DFT results

When the reaction Zn(C2H5)(hfac)* → Zn(hfac)* + C2H5* on Rh(111) (hfac: hexafluoroacetylacetonate) is calculated with optB88-vdW//rev-vdW-DF2 (remark: this method puts whole depositions too far uphill), the ΔEr (each adsorbed species calculated separately) is -0.07 eV. When the reaction MoCp(CO)2(NO)* → MoCp(CO)(NO)* + CO* on Mo(110) precovered with 11.4 O per nm² (cell cross-section 1.75 nm^2) is calculated with r2SCAN+rVV10//rev-vdW-DF2 (remark: this method puts whole depositions too far uphill; the layer rearranges into a higher form than its reference, and a lower one may exist; the layer has a lower arrangement that the search missed), the ΔEr (each adsorbed species calculated separately) is -0.91 eV. We ran optB88-vdW//rev-vdW-DF2 on the reaction Ru(acac)* → Ru* + acac* on Ru(10-11) (acac: acetylacetonate) (remark: this method puts whole depositions too far uphill; close to its periodic image, so may depend on the cell's size) and found that its ΔEr (each adsorbed species calculated separately) is -0.17 eV. We ran ωB97M-V//r2SCAN+rVV10 on the reaction [C2H3O2]* + Ru(tmm)(CO)3 → [C2H3O2]Ru(tmm)(CO)2* + CO (Ru(tmm)(CO)3 = tricarbonyl(trimethylenemethane)ruthenium) at a full inhibitor layer of acetic acid (bound by AcOH + OH* → C2H3O2* + H2O; 0.7 per nm²) on methyl-terminated amorphous SiO2 with residual OH (2.8 Si-CH3 and 1.4 OH per nm²), a model of SiOCH (simulation cell cross-section 1.45 nm²) (remark: not checked against measurements; one patch of a glass that a learned potential made; the slab may have a lower form) and found that its reaction energy with the products still adsorbed, referenced to the separated reactants is 0.89 eV and its net reaction energy with reactants and products at infinite separation is 1.06 eV. When the reaction PCl3 → PCl2* + Cl* (opening one of the surface's Si-Si bonds) on Si(110), with one H on each top Si atom (1.25 nm² cell) is calculated with optB88-vdW//r2SCAN+rVV10 (remark: not checked against measurements), the reaction energy with the products still adsorbed and the surface annealed, referenced to the separated reactants is 0.11 eV. We ran RPBE//rev-vdW-DF2 on the dissociation of adsorbed CH3CH(CH3)OH into adsorbed CH3CH(CH3)O and H on Ir(111) (remark: not checked against measurements) and found that its ΔEr (each adsorbed species calculated separately) is 0.33 eV.